Computed values

## ZnAg$_2$GeTe$_4$ in I$\bar{4}$, no. 82, (101) facet
r²SCAN+rVV10 results
surface energy: 0.41 J/m2

## DyTaB4 in P6/mmm, (0001) surface
DFT-r2SCAN results
surface energy: 2.77 J/m2

## SnNb$_2$Hf in P4$_2$/mmc, no. 131, (100) facet
DFT-PBEsol results
surface energy: 2.05 J/m2

## W$_2$HfO$_8$ in C2/m, no. 12, (001) facet
DFT-r2SCAN results
surface energy: 0.18 J/m2